Calculated properties

AM05 run on wurtzite GaN [P63mc], -2% uniaxial strain along [0001] finished: calculated electronic band gap = 1.98 eV [experiment: unstrained GaN (wurtzite, P63mc): band gap = 3.45 eV (298 K)]